Formula; System; Method; Remark; Em(Ti_i) along [-101], interstitial or interstitialcy [eV]; Em(Ti_i) along [1-21], interstitial or interstitialcy [eV]
interphase-boundary diffusion of Ti along coincidence-matched Cu(111)/β-Si3N4(0001); commensurate 9:1 interface supercell, rotated 0°, Si3N4 strained -0.3%/-0.3%; DFT (r2SCAN); "this method missed its lab check; an idealized interface; may depend on the cell's width"; 1.55; 1.55